Computed values

We ran r2SCAN on the (10-14) double perovskite La2MgGeO6 surface and found that its ionization potential (IP) is 6.32 eV.
We ran r2SCAN on the (010) CdAl2GeN4 surface [Pmn2_1] and found that its ionization potential (IP) is 5.02 eV.
When the (121) surface of YVO3 [Pnma] is calculated with r2SCAN+U+rVV10, the ionization potential (IP) is 4.40 eV.
We ran r2SCAN+U on the (11-20) surface of LuZnFeO4 [R3m] and found that its ionization potential (IP) is 5.23 eV.
When the (20-1) InSb2Se surface [P-1] is calculated with r2SCAN+rVV10, the ionization potential (IP) is 4.92 eV.
We ran r2SCAN on the (111) surface of Li4Ge5O12 [P-1] and found that its ionization potential (IP) is 6.23 eV.
We ran r2SCAN on the (100) surface of MgHg3S4 [P-43m] and found that its ionization potential (IP) is 6.04 eV.
When the (100) hafnium(IV) silicate surface [I4_1/amd] is calculated with r2SCAN+rVV10, the ionization potential (IP) is 7.81 eV.
We ran r2SCAN+rVV10 on the (30-1) surface of YSc3O6 [P21/m] and found that its ionization potential (IP) is 6.23 eV.
We ran r2SCAN on the (11-1) surface of GeSi2S6 [C2/c] and found that its ionization potential (IP) is 6.30 eV.
When the (001) Zr2WO6 surface [C2/m] is calculated with r2SCAN+U+rVV10, the ionization potential (IP) is 5.80 eV.
We ran r2SCAN on the (001) PbFCl-type calcium fluoride bromide surface and found that its ionization potential (IP) is 7.89 eV.